| formula | symmetry | theory | result |
|---|---|---|---|
| C13H8Br2INO | P-1 | r²SCAN+rVV10 | formation energy from the elements -0.01 eV per atom |
| Sc2RhPt5 | Pbam, no. 55 | r2SCAN | N(EF) including spin-orbit coupling 0.79 per eV per atom; spin-orbit-corrected cohesive energy E_coh 5.90 eV per atom |
| Zn4O(PO4)2 | P2_1, no. 4 | r2SCAN | average net Bader charge per Zn atom 1.41 e; average net Bader charge per P atom 3.88 e; average net Bader charge per O atom -1.49 e |
| GeNb3Te6 | Pnma, no. 62 | r²SCAN+rVV10 | bulk modulus B0 38 GPa |